DFT results

r2SCAN shifted to the HSE06 gap gives Li$_{2}$IrCuH$_{6}$ (P-3m1, trigonal) a computed optical absorption onset relative to E$_{g}$ of 0.63 eV, a direct absorption onset at α = 10 μm⁻¹ of 3.81 eV, a direct-transition absorption coefficient α(589 nm) of 0.00 per μm and an ideal solar cell efficiency η (thickness L = 0.5 μm, direct absorption) of 3.6 %.